{"compound": "Ra2NiRhO6", "space_group": "Fm-3m", "method": "r²SCAN+U", "calculated min. direct gap [eV]": 0.54}
{"compound": "orthorhombic PaOF3", "space_group": "#71", "method": "HSE", "calculated min. direct gap [eV]": 4.58}
{"compound": "tetragonal Rb2CaSiS4", "space_group": "#121", "method": "HSE", "calculated min. direct gap [eV]": 4.59}
{"compound": "RaBa2WO6", "space_group": "I4/m", "method": "HSE", "calculated min. direct gap [eV]": 4.23}